DFT results

DFT-r2SCAN gives decohesion between adjacent (110) planes in barium tin oxide (BaSnO₃) in Pm3̄m, #221 (cubic perovskite structure, a cut that shares one atomic plane's atoms between the two sides, with O outermost on both sides) a longitudinal stiffness coefficient C_nnnn along the plane normal n of 296 GPa.